Simulation summary

amorphous ternary oxide containing gallium and zinc in a mole ratio of 2 to 1, O atom (neighbours Ga at 1.84 Å (which has 4 O), Ga at 1.87 Å (3 O), Zn at 1.95 Å (4 O); 2.62 Å from the defect) at an O vacancy holding two H (charge 0; as two H on metals; the missing O was bonded to 2 Ga and 1 Zn; nearest metals Ga at 1.7 Å, Ga at 1.9 Å, Zn at 2.0 Å, Zn at 3.0 Å and Ga at 3.1 Å)
functional: r2SCAN meta-GGA
remark: not checked against measurements; a learned potential made the glass; with the core hole its sign may differ
ΔE_B(O 1s, initial state) with respect to the pristine-film O average: -0.03 eV
initial-state O 1s core-level binding energy shift relative to the same atom in the defect-free structure: -0.53 eV

amorphous InGaZnO4 (cooled at 270 K/ps), O atom (bonded to 4 Zn; 3.09 Å from the defect) at an O vacancy with one H 4.0 Å away (charge +1; as H on metal; the missing O was bonded to 1 In and 2 Zn; the metals nearest to the vacant site are Zn at 1.8 Å, In at 2.2 Å, Zn at 2.3 Å, In at 2.8 Å and Ga at 3.1 Å)
functional: r2SCAN meta-GGA
remark: not checked against measurements; a learned potential made the glass; includes a lasting rearrangement of the glass; without the cell's charged background, about 0.2 eV higher per unit of positive charge; with the core hole its sign may differ
ΔE_B(O 1s, initial state) with respect to the pristine-film O average: 0.10 eV
initial-state O 1s core-level binding energy shift relative to the same atom in the defect-free structure: -0.34 eV

In-Ga-Zn oxide (amorphous, 1:4:1 metal atomic ratio), O atom (bonded to 2 Ga and 1 Zn; 3.03 Å from the defect) at interstitial H (charge +1; as a hydroxyl; nearest metals Ga at 2.3 Å, Ga at 2.4 Å, Zn at 2.5 Å, Zn at 2.6 Å and Ga at 3.1 Å)
functional: r2SCAN meta-GGA
remark: not checked against measurements; a learned potential made the glass; without the cell's charged background, about 0.2 eV higher per unit of positive charge; with the core hole its sign may differ
ΔE_B(O 1s, initial state) with respect to the pristine-film O average: -0.39 eV
initial-state O 1s core-level binding energy shift relative to the same atom in the defect-free structure: 0.21 eV

amorphous ternary oxide containing indium and gallium in a mole ratio of 1 to 2, O atom (bonded to 2 In and 1 Ga; 3.75 Å from the defect) at interstitial H (charge -1; as H on metal; nearest metals In at 1.8 Å, In at 1.9 Å, Ga at 2.6 Å, Ga at 3.0 Å and Ga at 3.1 Å)
functional: r2SCAN meta-GGA
remark: not checked against measurements; a learned potential made the glass; usually not the lowest form at this charge; includes a lasting rearrangement of the glass; without the cell's charged background, about 0.2 eV higher per unit of positive charge; with the core hole its sign may differ
ΔE_B(O 1s, initial state) with respect to the pristine-film O average: 0.00 eV
initial-state O 1s core-level binding energy shift relative to the same atom in the defect-free structure: 0.10 eV